First-principles data

formula	symmetry	case	functional	remark	result
cleavage of the Si–O bond in the Hf silicate model cluster Si(OH)$_3$-OHf(OH)$_3$ by aqueous HF	-	associative pathway, 3 additional explicit waters, etchant concentration 1 mol/L	ωB97M-V/SMD//B3LYP-D4	this method missed its lab check; includes the metal's uptake of water; the metal may hold too few waters; forms with a further bridge, which can be much lower, were left out	electronic energy of the pre-reaction complex with respect to the separated reactants -140.0 kJ mol⁻¹; ΔE‡_el (separated reactants → TS1, Si-F bond formation) -108.6 kJ mol⁻¹; first-intermediate (adduct) electronic energy relative to the free reactants -116.6 kJ mol⁻¹; second-step (2 H transfers) transition-state electronic energy relative to the reactants at infinite separation -80.0 kJ mol⁻¹; electronic energy of the second intermediate (adduct) relative to the isolated reactants -131.6 kJ mol⁻¹; electronic energy of the third transition state (Si–O bond breaking) with respect to the separated reactants -101.9 kJ mol⁻¹
monoclinic (P21/c) ZrO$_2$ where Nb occupies 12.5% of the cation sites and N occupies 6.25% of the anion sites	-	unstressed, disorder represented by a single Zr$_{28}$Nb$_4$O$_{60}$N$_4$ quasirandom cell	r2SCAN	-	average clamped static dielectric constant 22.4; lowest principal static dielectric constant at constant strain 17.6; intermediate principal static κ at fixed strain 24.1; highest principal static k value at fixed strain 25.6
a 5-atom In cluster on Ru(0001), with a full layer of H in fcc hollows	-	lowest heaped or upright form	r2SCAN+rVV10	-	d$_{min}$(In-In) in the cluster 3.08 Å; d$_{min}$ to surface H 2.10 Å; cluster net charge from Bader analysis 1.69 e; Hirshfeld net spin population N↑ − N↓ of the cluster 0.0 Bohr magnetons; cluster/support interaction energy with the isolated cluster kept at its adsorbed geometry (positive for attraction) 6.41 eV
diamond (C)	-	native C interstitial (C$_{i}$), ground-state configuration in each charge state	DD-r2SCAN	-	minimum eigenvalue of the elastic dipole tensor P(q = +1), electron chemical potential at the VBM (positive for a defect that expands the host) 9.8 eV; intermediate principal value of the force dipole tensor (elastic dipole, positive for dilation of the crystal) in the +1 charge state, E$_F$ at the valence band top 26.1 eV; largest principal elastic dipole component, q = +1, Fermi level referenced to and set at the VBM (positive sign for lattice dilation) 56.0 eV
monoclinic HfO$_2$	P2$_1$/c	Co interstitial defect (Co$_{i}$), spin state with total moment 2 μB for defect charge +3 and 1 μB for defect charge +2	HSE06	the host also self-traps holes; such barriers missed their lab check, and real ones can be far lower	hole capture barrier E$_b$ (classical, CCD, initial charge state q = +2) 0.01 eV; non-radiative hole-capture barrier by Marcus theory, starting from charge state +2 0.01 eV
gas-phase dissociative electron attachment e⁻ + SnCl2(NCMe) → SnCl2⁻ + MeCN	-	NCMe: acetonitrile	PBE0-D3(BJ)//ωB97X-D3(BJ)	not checked against measurements	thermodynamic threshold energy at 0 K -1.00 eV
clean W(110) surface	-	MoOCl4 adsorbed on a full inhibitor layer of butylphosphonic acid (bound by BuPO3H2 → PC4H10O3* + ½ H2; 5.4 per nm²), less one molecule per cell,, surface cell area 1.48 nm²	transition-state theory on optB88-vdW//r2SCAN+rVV10	not checked against measurements; each molecule is taken to wait as the bound ion; the adsorbed precursor is ionized, so this holds only at about one per cell; the reference layer relaxed to a lower form; with estimated vibrations	Arrhenius desorption activation energy of the intact molecule at 400 °C 2.60 eV; log10 of the molecular desorption rate constant in s⁻¹ at 250 °C -8.5; log10 of the molecular desorption rate constant in s⁻¹ at 400 °C -2.9; log10 of the molecular desorption rate constant in s⁻¹ at 550 °C 0.7
the reaction Al(iPr-amd)(CH3)2* → Al(iPr-amd)(CH3)* + CH3* on Cu(111)	-	iPr-amd: N,N'-diisopropylacetamidinate	RPBE//rev-vdW-DF2	this method puts whole depositions too far uphill	reaction energy for separately adsorbed reactants and products 0.36 eV
reaction Ti(C6H6)2* → Ti(cyclo[CCHCHCHCHCH])(C6H6)* + H* on Si-terminated C54-TiSi2(111)	-	-	harmonic transition-state theory on optB88-vdW//rev-vdW-DF2	the same calculation in rev-vdW-DF2 missed its lab check on barriers	log10(k$_f$/s⁻¹) at 200 °C 6.5; log10(k$_f$/s⁻¹) at 300 °C 7.5; log10(k$_f$/s⁻¹) at 400 °C 8.3; log10 of the reverse rate constant in s⁻¹ at 300 °C, per site at unit coverages 2.2; base-10 logarithm of the reactive sticking coefficient at 300 °C -0.5
isolated neutral Fe–Sr diatomic system	-	for the lowest-energy unrestricted determinant found	scalar-relativistic r2SCAN	-	⟨S^2⟩ at 0.25 Å separation 2.01; ⟨S^2⟩ at 0.3 Å separation 2.01; ⟨S^2⟩ at 0.35 Å separation 0.00; ⟨S^2⟩ at 0.4 Å separation 6.01; ⟨S^2⟩ at 0.45 Å separation 6.00; ⟨S^2⟩ at 0.5 Å separation 2.01
N1 Nb2	P$\bar{3}$1m	Cu on the Nb site (CuNb)	RPBE on r2SCAN geometries	not checked against measurements	heat of solution of copper (references: bulk Cu and bulk Nb) 2.45 eV
polar Pca2₁ HfO$_2$ with anion-site N at 3.12% and charge-compensating O vacancies at 1.56% of the O sites	-	epitaxial (111) film, +2% in-plane biaxial strain, Hf$_{32}$O$_{61}$N$_2$ supercell, single domain, 1 = long axis, 3 = direction of P with fluorite as reference	LDA	not checked against measurements	clamped-film piezoelectric coefficient d$_{33}$,f along the film normal -0.09 pm/V